When neutral interstitial hydrogen in Zr4C3Si (P63/mmc) (64-atom cell, from the pure elements) is calculated with PET-OMat-S (machine-learned potential), the formation energy is -0.12 eV.
We ran vdW-DF-cx on a neutral tellurium-site vacancy (site 1 of 4) in Pb4SnSeTe4 (I4mm) (30-atom cell, from the pure elements) (remark: doubtful: it includes the strain energy of another functional's geometry) and found that its formation energy is 2.25 eV.
We ran r²SCAN+D4 on neutral interstitial hydrogen in Ba3Se2Po (P-3m1) (24-atom cell, from the pure elements) and found that its formation energy is 1.61 eV.
When neutral antisite iridium on the palladium sublattice in Y5Ir4Pd (P4/mmm) (40-atom cell, from the pure elements) is calculated with DFT (r2SCAN), the formation energy is 0.12 eV.